crystal	functional	remark	result
Tc₃Ir gate electrode on a-ZrO₂	r²SCAN with HSE06 band edges	a learned potential made the glass; doubtful	p-type barrier height 3.49 eV
AlInP₂(112) (P4̄m2) [zincblende (110)]/LiF(100) (Fm3̄m), coincidence cell 2	r²SCAN+rVV10 with HSE06 band edges	-	barrier height for holes going from AlInP₂ to LiF 5.31 eV; barrier height for electrons going from LiF to AlInP₂ -4.35 eV
BaHCl(001) (P4/nmm)/TiO₂(100) (P4₂/mnm), coincidence cell 2	r²SCAN+rVV10 with HSE06 band edges	-	barrier height for holes going from BaHCl to TiO₂ 1.88 eV; barrier height for electrons going from TiO₂ to BaHCl 2.94 eV
SrFI/MgPSe₃ heterobilayer	r²SCAN+rVV10 with HSE06 band edges	this method failed a lab check: barrier for holes	barrier height for holes going from MgPSe₃ to SrFI 0.618 eV
InOCl/W₀.₅Mo₀.₅Te₂ heterobilayer	r²SCAN+rVV10 with HSE06 band edges	-	barrier height for electrons going from W0.5Mo0.5Te2 to InOCl -0.809 eV
R-3m Ba2NF(0001) on P-3m1 CaMg2Bi2(0001)	r²SCAN+rVV10 with HSE06 band edges	-	barrier height for holes going from Ba₂NF to CaMg₂Bi₂ -1.03 eV; barrier height for electrons going from CaMg₂Bi₂ to Ba₂NF 0.235 eV
Pm-3m HfIr3(110) on R-3m CuAlO2(01-12)	r²SCAN+rVV10 with HSE06 band edges	this method failed a lab check: a barrier's change between two metals on one substrate	n-type barrier height 1.48 eV; p-type barrier height 2.01 eV
Pmmn Cu3Al(100) on Im-3m K(110)	r²SCAN+rVV10	-	interfacial work of separation 1.03 J/m2; shortest distance across the interface 2.97 Å; contact potential difference V_CPD 2.44 eV
I-42d ZnSiAs2(110) on I-42d CuInS2(110)	r²SCAN+rVV10 with HSE06 band edges	-	barrier height for holes going from ZnSiAs₂ to CuInS₂ 0.515 eV; barrier height for electrons going from CuInS₂ to ZnSiAs₂ 1.02 eV
AlP₀.₃₁₂₅As₀.₆₈₇₅/Ga₀.₁₈₇₅Al₀.₈₁₂₅As, (001) orientation, at the in-plane lattice constant of GaAs	HSE06 + SOC	-	barrier height for electrons going from AlP0.3125As0.6875 to Ga0.1875Al0.8125As 0.255 eV; barrier height for holes going from AlP0.3125As0.6875 to Ga0.1875Al0.8125As -0.217 eV; calculated band gap of AlP0.3125As0.6875 1.93 eV; calculated band gap of Ga0.1875Al0.8125As 1.97 eV
Cmcm Pd3S(001) on R-3m PtTe(0001)	r²SCAN+rVV10	-	interfacial work of separation 1.44 J/m2; shortest distance across the interface 2.49 Å; contact potential difference V_CPD -0.295 eV
R-3c IrF3(01-12) on P21/c TaON(100)	r²SCAN+rVV10	-	interfacial work of separation 1.96 J/m2; shortest distance across the interface 2.02 Å; interface dipole Δ 1.39 eV